First-principles data

r2SCAN run on monoclinic hafnium oxide, Y substituting for Hf adjacent to a vacancy on the O sublattice, q = +1, 3-fold coordinated O site, host O–Hf bond lengths 2.04–2.14 Å (remark: such values missed their lab check) finished: O 1s XPS binding energy shift from the pristine host (initial-state approximation, one atom 4.5 Å away from the defect center) = 0.46 eV, O 1s XPS binding energy shift from the pristine host (initial-state approximation, one atom 4.7 Å away from the defect center) = 0.33 eV, O 1s XPS binding energy shift from the pristine host (initial-state approximation, one atom 5.1 Å away from the defect center) = 0.66 eV
r2SCAN run on alpha-alumina (R-3c), Re substituting for Al, charge state -2 (remark: such values missed their lab check) finished: average initial-state O 1s core-level shift (CLS, binding-energy scale) from pristine bulk for 3 atoms in the shell 2.2 Å from the defect center, lower in value of the shell's 2 environments = -1.44 eV, initial-state ΔE_B(O 1s) w.r.t. perfect crystal (avg. of 3 atoms at r = 2.2 Å from defect center, higher-valued of 2 site types at this r) = -1.21 eV, O 1s binding-energy shift from the defect-free crystal in the initial-state approximation (average of 3 atoms 3.3 Å from the defect center) = -0.75 eV